DFT results

Within mBEEF, the ordered Hg0.5Zn0.5S(11-20) surface (R3m, rhombohedral) (7.9 Å thick) (remark: doubtful: it includes the strain energy of another functional's geometry) is found to have a surface energy per unit area of 0.2 J/m2. the NbKO3(10-11) surface (R-3, rhombohedral) (9.1 Å thick) was studied in r²SCAN, where its valence band maximum below the vacuum level equals 6.1 eV. the AgCo2Ir(11-20) surface (R-3m, rhombohedral) (6.6 Å thick) was studied in vdW-DF-cx, where its E_vac − EF equals 4.3 eV. the Zn4Au5Ge(110) surface (P4/mmm, tetragonal) (9.1 Å thick) was studied in HSE06 (remark: doubtful: it includes the strain energy of another functional's geometry), where its surface energy per unit area equals 0.7 J/m2. Within r²SCAN, Pd substituting for Ir (next to 6 Ir and 6 Ta) in Ta4Ir5 (I4/mmm) (1 in 15) is found to have an energy of substitution of 1.0 eV. A Cu(Co) center in ZnCoMn2 (P4mm, tetragonal) (1 of 8 replaced) was studied in PBEsol (remark: doubtful), where its lattice parameter a equals 2.825 Å, its c equals 5.705 Å, its ⟨dNN⟩ (dopant site, 14-fold coordination) equals 2.625 Å and its change in average atomic volume equals 0.031 %. The (101) surface of CaGe3 (I4/mmm) (12.6 Å film) was studied in r²SCAN, where its mean nearest-neighbor separation equals 2.693 Å, its slab thickness between the outermost nuclei equals 11.81 Å and its shortest interatomic contact equals 2.543 Å. Within HSE06, the Al7Zn2(10-10) surface (P-31m, trigonal) (8.5 Å thick) is found to have a computed Eg of 0.0 eV. Within vdW-DF3-opt1, the (010) surface of CoSn4 (Ccce) (17.2 Å film) is found to have a computed Eg of 0.0 eV. Mn3TeO8 (C2/m) was studied in r²SCAN (remark: not the ground state), where its near-Fermi-level density of states (DOS, window half-width ≈ 0.4 eV) equals 0.168 states/eV per atom, its near-EF spin polarization equals 97.17 % and its largest single-site spin moment (m_max) equals 3.323 μB. Zn substituting for Cd in CdSe (Fm-3m) (1 in 16) was studied in PET-OMat-S (machine-learned potential), where its energy of substitution equals 0.2 eV. Within LDA, a neutral V(H) center (site 2 of 3) in ordered Rb0.8K0.2H (R-3m, rhombohedral) (40-atom simulation cell) is found to have a computed width of the largest electronic gap close to EF of 1.961 eV and a computed energy gap between occupied and unoccupied states of 0.101 eV.